DFT results

Calculations on an yttrium(01-12) slab (space group No. 194) (slab thickness 17.0 Å, relaxed 1×1 surface cell, interlayer spacing at the cut 1.42 Å, Y at a depth of 0.55 Å from the outermost atom) with r2SCAN (remark: a lower, probably false magnetic state was set aside) yield an outward displacement from the bulk site of -0.02 Å, a lateral displacement from the bulk site of 0.01 Å and a shortest Y-Y distance of 3.492 Å.

With r2SCAN, we obtain for the (211) surface of CuBe (space group Pm-3m) (16.4 Å slab, relaxed in the 1×1 cell, cut between atomic planes 1.09 Å apart, with Cu and Be outermost on both sides, for the Be atom 0.80 Å below the outermost atom) an outward displacement from the bulk site of 0.13 Å, a lateral displacement from the bulk site of 0.10 Å, a Bader charge of 1.38 e and a shortest Be-Cu distance of 2.258 Å.